Computed values

At the PBE level, SrBa2F6 in P-3m1 shows a K_0 of 55 GPa.

According to PBE, orthorhombic In3PAsSb in Imm2, no. 44 has a K_0 of 47 GPa.

According to PET-OMat-S (machine-learned potential), monoclinic Ti3VSi8 in Cm, no. 8 has a K_0 of 136 GPa.

According to r2SCAN, trigonal InGaAlP3 in P3m1, no. 156 (using the InGaAlAs3 cell parameters) has a K_0 of 49 GPa.

According to optB88-vdW, ZrSSe in P3m1 has a K_0 of 37 GPa.

At the PET-OMat-S (machine-learned potential) level, MnFe2CoNi12 in R-3m shows a K_0 of 174 GPa.

At the PBEsol level, trigonal Y2InN3 in P-3m1, no. 164 shows a K_0 of 172 GPa.

At the PET-MAD-S 1.6 (machine-learned potential) level, rock-salt AlP in Fm-3m, no. 225 shows a K_0 of 105 GPa. Experimentally, AlP (F-43m) has a bulk modulus of 95 GPa.